First-principles data

Ag2 K1 P2 Rb3 (Pm) was studied in r²SCAN+rVV10, where its hole effective mass at 8° from [101] equals 2.4 m₀, its mh* along b equals 4.7 m₀ and its hole effective mass at 7° from [10−1] equals 7.1 m₀.
C18H28N4O2S2Si (P-1) was studied in r²SCAN+rVV10, where its hole effective mass at 23° from [1−11] equals 5.5 m₀, its hole effective mass at 13° from [011] equals 10 m₀ and its hole effective mass mh* at 20° from [100] equals 10 m₀.
Within r²SCAN+rVV10, F5 H9 N3 Ta1 (P21/c) is found to have a mh* along b of 5.7 m₀ and a hole mass along the a-axis of 9.6 m₀.
Within r²SCAN+rVV10, C16H16Cl2N2O3 (P-1) is found to have a hole effective mass mh* at 2° from [100] of 12 m₀ and a hole effective mass at 10° from the normal to the ac plane of 39 m₀.
Within r²SCAN, C1 O7 Sc2 Si1 (P-1) is found to have a hole effective mass at 25° from [110] of 3.0 m₀, a hole eff. mass (17° from c) of 11 m₀ and a hole effective mass at 8° from [1−10] of 19 m₀.
CuC2S2O6F6 (P-1) was studied in r²SCAN+rVV10, where its effective hole mass along a direction 5 degrees from the crystallographic b axis equals 3.2 m₀ and its m* of holes at 14° from the normal to (100) equals 35 m₀.
Cu2 S1 Te2 Zr1 (C2/m) was studied in r²SCAN, where its mh* along b equals 0.14 m₀, its hole eff. mass (7° from c) equals 0.92 m₀ and its m* of holes at 7° from the normal to (100) equals 1.9 m₀.
As1 Br2 Cd3 I1 (Pm) was studied in r²SCAN+rVV10, where its mh* along b equals 0.15 m₀, its hole eff. mass (11° from c) equals 2.2 m₀ and its m* of holes at 11° from the normal to (100) equals 4.0 m₀.
Within r²SCAN, Ce2 Li1 Na1 S4 (Imma) is found to have a hole mass along the a-axis of 33 m₀.
Within r²SCAN+rVV10, Eu1 K4 P2 S8 (Ibam) is found to have a hole effective mass along the c axis of 38 m₀.
Within r²SCAN, Na3AgSn2O6 (C2/m) is found to have a mh* along b of 5.7 m₀, a hole effective mass at 15° from [101] of 8.7 m₀ and a hole effective mass at 14° from [10−1] of 25 m₀.
Within r²SCAN+rVV10, C3H4N4 (P21/c) is found to have a hole mass 2° off the ab-plane normal of 1.5 m₀, a mh* along b of 3.5 m₀ and a hole effective mass mh* at 2° from [100] of 4.4 m₀.
Within r²SCAN+rVV10, C4H5N2O3P (P21/c) is found to have a mh* along b of 1.8 m₀ and a m* of holes at 30° from the normal to (100) of 8.1 m₀.
S4 Sr1 Tl1 V1 (P21/m) was studied in r²SCAN+rVV10, where its mh* along b equals 0.46 m₀, its hole effective mass at 11° from [10−1] equals 3.8 m₀ and its hole effective mass at 4° from [101] equals 5.4 m₀.
Within r²SCAN+rVV10, C4H6N2O6 (P-1) is found to have a hole effective mass at 7° from [01−1] of 1.2 m₀, a m* of holes at 21° from the normal to (100) of 2.3 m₀ and a hole effective mass at 19° from [011] of 15 m₀.
Within r²SCAN+rVV10, Be1 Bi1 Rb1 S3 (P21/m) is found to have a mh* along b of 0.88 m₀, a hole effective mass at 5° from [101] of 1.4 m₀ and a hole effective mass at 7° from [10−1] of 10 m₀.
Within r²SCAN+rVV10, Br6 Mg1 Rb2 Sr1 (P21/c) is found to have a hole mass 9° off the ab-plane normal of 5.0 m₀, a hole effective mass mh* at 9° from [100] of 6.7 m₀ and a mh* along b of 8.4 m₀.
MgSe2O5 (Pbcn) was studied in r²SCAN, where its hole effective mass along the c axis equals 0.61 m₀, its mh* along b equals 2.5 m₀ and its hole mass along the a-axis equals 4.2 m₀.
LiPbUS4 (Imma) was studied in r²SCAN, where its hole effective mass along the c axis equals 0.69 m₀, its hole mass along the a-axis equals 0.92 m₀ and its mh* along b equals 5.0 m₀.
Within r²SCAN+rVV10, KHg2RuBr8 (P-1) is found to have a hole effective mass mh* at 2° from [100] of 0.99 m₀, a hole effective mass at 21° from [011] of 11 m₀ and a hole effective mass at 4° from [01−1] of 25 m₀.
Within r²SCAN, Ba2 Li2 O40 P12 Pb7 (P-1) is found to have a hole effective mass mh* at 3° from [100] of 8.2 m₀ and a hole effective mass at 12° from the normal to the ac plane of 13 m₀.
Within r²SCAN+rVV10, Rb2LiAlBr6 (P-3m1) is found to have a mh (∥ ab) of 1.2 m₀ and a hole effective mass along the c axis of 2.3 m₀.
Within r²SCAN+rVV10, P2 Rb2 S7 Y1 (C2) is found to have a mh* along b of 0.79 m₀, a hole effective mass at 27° from [101] of 1.8 m₀ and a hole effective mass at 16° from [10−1] of 3.2 m₀.
Within r²SCAN, F6 Hg1 K2 Pb1 (P4mm) is found to have a mh (∥ ab) of 1.4 m₀ and a hole effective mass along the c axis of 0.56 m₀.
Within r²SCAN, ordered Sn0.8Ge0.2S (I4) is found to have a mh (∥ ab) of 0.29 m₀ and a hole effective mass along the c axis of 0.55 m₀.
C12H26Br2N2O2 (P-1) was studied in r²SCAN+rVV10, where its hole effective mass at 5° from [110] equals 1.9 m₀, its hole effective mass at 7° from [1−10] equals 11 m₀ and its hole mass 3° off the ab-plane normal equals 24 m₀.
B6 Br1 Na2 O10 Rb1 (Pnma) was studied in r²SCAN, where its mh* along b equals 16 m₀ and its hole mass along the a-axis equals 37 m₀.
F6 K1 Na1 Pb2 (P21/c) was studied in r²SCAN, where its mh* along b equals 1.1 m₀, its hole effective mass mh* at 4° from [100] equals 1.2 m₀ and its hole mass 4° off the ab-plane normal equals 11 m₀.
C1 Np1 O5 Rb1 (Pmn21) was studied in r²SCAN, where its mh* along b equals 6.9 m₀ and its hole mass along the a-axis equals 9.9 m₀.
Within r²SCAN+rVV10, In2SnTe4 (I-4) is found to have a mh (∥ ab) of 0.32 m₀ and a hole effective mass along the c axis of 4.3 m₀.
Within r²SCAN, F6 In1 Rh1 (R-3) is found to have a mh (∥ ab) of 16 m₀ and a hole effective mass along the c axis of 8.7 m₀.
Within r²SCAN+rVV10, YAuSnTe3 (P21/m) is found to have a mh* along b of 0.24 m₀, a hole effective mass at 19° from [10−1] of 0.48 m₀ and a hole effective mass at 9° from [101] of 0.77 m₀.